Simulation summary

With r2SCAN, we obtain for TaV$_{7}$ [No. 139] a density of electronic states g(E) within roughly 0.2 eV on either side of the Fermi level of 1.681 states/eV per atom.
Calculations on TiNb$_{3}$CN$_{3}$ [No. 160] (-3% biaxial strain in the (10-10) plane) with r2SCAN yield a cell volume per atom of 10.2 Å³/atom.
Calculations on In$_{4}$BP$_{5}$ [No. 160] (on the lattice of Ga4BP5) with optB88-vdW yield a density of electronic states g(E) within roughly 0.2 eV on either side of the Fermi level of 0.037 states/eV per atom.
With PBEsol, we obtain for EuCo4P3 [P4/mmm] a cell volume per atom of 13.2 Å³/atom.